DFT results

Formula, Symmetry, System, Method, Remark, Result
Fe3 Pt4 Ti2, C2/m, -, MACE-MPA-0 (machine-learned potential), -, lowest optical phonon frequency at Γ (imaginary shown as negative) 71.34 cm^-1
Al1 B2 Ga2 P5, Cm, "substitutional Sn on the Ga site (site 2 of 2), 1 in 10", HSE06, -, substitutional energy 2.34 eV
Ge2 Nb1 Ti2, P4/mbm, -, LDA, -, "near-Fermi-level density of states (DOS, window half-width ≈ 0.2 eV) 0.514 states/eV per atom"
CuBiSF2, Cmcm, -, vdW-DF-cx, doubtful: it relaxed to a cell whose proportions differ from the given one's by over 8%, electron band mass 0.41 m0